| formula | symmetry | method | result |
|---|---|---|---|
| LuBe<sub>13</sub> | #226 | DFT (r2SCAN) | average Bader volume per Lu atom 14.2 Å^3; average Bader volume per Be atom 8.8 Å^3 |
| SrMg<sub>3</sub>Si<sub>3</sub> | #63 | DFT (r2SCAN) | average Bader volume per Sr atom 19.5 Å^3; average Bader volume per Mg atom 7.2 Å^3; average Bader volume per Si atom 37.7 Å^3 |
| stannite-type Cu₂ZnGeS₄ | - | DFT (r2SCAN) | average Bader volume per Cu atom 13.6 Å^3; average Bader volume per Zn atom 13.1 Å^3; average Bader volume per Ge atom 13.3 Å^3; average Bader volume per S atom 23.6 Å^3 |
| YZn<sub>2</sub>Al | #63 | DFT (r2SCAN) | average Bader volume per Y atom 17.1 Å^3; average Bader volume per Zn atom 22.6 Å^3; average Bader volume per Al atom 14.9 Å^3 |
| CaCoC | P-1 | DFT (r2SCAN) | average Bader volume per Ca atom 14.4 Å^3; average Bader volume per Co atom 17.2 Å^3; average Bader volume per C atom 15.0 Å^3 |
| sulvanite Cu<sub>3</sub>NbTe<sub>4</sub> | #215 | r2SCAN+rVV10 | average Bader volume per Cu atom 16.0 Å^3; average Bader volume per Nb atom 15.8 Å^3; average Bader volume per Te atom 35.5 Å^3 |
| Ca<sub>2</sub>RhPt<sub>3</sub>As<sub>4</sub> | #115 | DFT (r2SCAN) | average Bader volume per Ca atom 13.7 Å^3; average Bader volume per Rh atom 19.5 Å^3; average Bader volume per Pt atom 22.9 Å^3; average Bader volume per As atom 18.3 Å^3 |
| Na2CuAlP2 | Ibam | DFT (r2SCAN) | average Bader volume per Na atom 9.6 Å^3; average Bader volume per Cu atom 14.2 Å^3; average Bader volume per Al atom 5.7 Å^3; average Bader volume per P atom 34.4 Å^3 |
| WNi<sub>5</sub>Ir<sub>4</sub> | #2 | DFT (r2SCAN) | average Bader volume per W atom 12.3 Å^3; average Bader volume per Ni atom 10.1 Å^3; average Bader volume per Ir atom 15.9 Å^3 |
| CaPdAl<sub>5</sub> | #123 | DFT (r2SCAN) | average Bader volume per Ca atom 12.5 Å^3; average Bader volume per Pd atom 35.0 Å^3; average Bader volume per Al atom 16.2 Å^3 |
| TaNbB<sub>2</sub> | #38 | DFT (r2SCAN) | average Bader volume per Ta atom 13.2 Å^3; average Bader volume per Nb atom 12.7 Å^3; average Bader volume per B atom 9.7 Å^3 |
| MgGa12Al6 | R-3 | DFT (r2SCAN) | average Bader volume per Mg atom 6.3 Å^3; average Bader volume per Ga atom 19.3 Å^3; average Bader volume per Al atom 14.3 Å^3 |
| PoI | C2/m | r2SCAN+rVV10 | average Bader volume per Po atom 35.5 Å^3; average Bader volume per I atom 46.5 Å^3 |
| CsYbInSe<sub>3</sub> | #63 | r2SCAN+rVV10 | average Bader volume per Cs atom 38.9 Å^3; average Bader volume per Yb atom 16.7 Å^3; average Bader volume per In atom 20.2 Å^3; average Bader volume per Se atom 39.0 Å^3 |
| TlScP<sub>2</sub>S<sub>6</sub> | #43 | r2SCAN+rVV10 | average Bader volume per Tl atom 31.4 Å^3; average Bader volume per Sc atom 10.2 Å^3; average Bader volume per P atom 11.1 Å^3; average Bader volume per S atom 32.4 Å^3 |
| Ti<sub>2</sub>Pd<sub>9</sub>In | #123 | DFT (r2SCAN) | average Bader volume per Ti atom 9.6 Å^3; average Bader volume per Pd atom 16.5 Å^3; average Bader volume per In atom 14.7 Å^3 |